Compound  Space group  Functional  Result
Mg2SnGeO6  R3  MACE-MPA-0 (machine-learned potential)  Voigt–Reuss–Hill shear modulus 80.56 GPa; Young's modulus (Voigt–Reuss–Hill average) 205.0 GPa; maximum phonon frequency at Γ (simulation cell) 633.5 cm^-1; Hill-averaged Poisson ratio 0.272; longitudinal wave velocity of the polycrystalline aggregate 7.093 km/s; vt (polycrystal) 3.968 km/s
CuAlI4  I-4  GGA-PBEsol  Voigt–Reuss–Hill shear modulus 7.08 GPa; Young's modulus (Voigt–Reuss–Hill average) 16.86 GPa; single-crystal elastic constant C11 14.79 GPa; single-crystal elastic constant C12 1.64 GPa; single-crystal elastic constant C13 9.11 GPa
Ca2O2BrCl  C2/m  MACE-MPA-0+D3(BJ) (machine-learned potential)  Voigt–Reuss–Hill shear modulus 16.32 GPa; Young's modulus (Voigt–Reuss–Hill average) 41.18 GPa; maximum phonon frequency at Γ (simulation cell) 953.0 cm^-1; formation energy referenced to the C2/m phases of CaOCl and CaOBr -0.091 meV/atom; Hill-averaged Poisson ratio 0.262
GeSi9  R3m  PET-OMat-S (machine-learned potential)  Voigt–Reuss–Hill shear modulus 58.87 GPa; Young's modulus (Voigt–Reuss–Hill average) 143.2 GPa; single-crystal elastic constant C11 170.4 GPa; single-crystal elastic constant C12 45.35 GPa; single-crystal elastic constant C13 36.63 GPa; single-crystal elastic constant C33 178.6 GPa
BiHgCsF6  P312  GGA-PBEsol  Voigt–Reuss–Hill shear modulus 6.47 GPa; Young's modulus (Voigt–Reuss–Hill average) 17.59 GPa; single-crystal elastic constant C11 41.60 GPa; single-crystal elastic constant C12 30.43 GPa; single-crystal elastic constant C13 14.52 GPa
Zn2Ca3P4  C2/m  GGA-PBEsol  Voigt–Reuss–Hill shear modulus 42.09 GPa; Young's modulus (Voigt–Reuss–Hill average) 104.0 GPa; Hill-averaged Poisson ratio 0.235; longitudinal wave velocity of the polycrystalline aggregate 5.874 km/s; vt (polycrystal) 3.458 km/s; Debye temperature from elastic constants 422.8 K
SnGeSi6  P-42m  GGA-PBEsol  Voigt–Reuss–Hill shear modulus 50.66 GPa; Young's modulus (Voigt–Reuss–Hill average) 125.7 GPa; single-crystal elastic constant C11 132.0 GPa; single-crystal elastic constant C12 55.95 GPa; single-crystal elastic constant C13 55.22 GPa; single-crystal elastic constant C33 131.1 GPa
InAl2As2Bi  P3m1  SevenNet-0 (machine-learned potential)  Voigt–Reuss–Hill shear modulus 15.70 GPa; Young's modulus (Voigt–Reuss–Hill average) 42.41 GPa; single-crystal elastic constant C11 71.10 GPa; single-crystal elastic constant C12 35.95 GPa; single-crystal elastic constant C13 34.45 GPa; single-crystal elastic constant C33 72.69 GPa